Computed values

Compound	Symmetry	Functional	DOS within ~0.2 eV of E$_{F}$ [states/eV per atom]
NiCu3Al2	P-3m1	rev-vdW-DF2	0.510
V$_{5}$RuGa$_{2}$	P$\bar{4}$m2	WC	1.117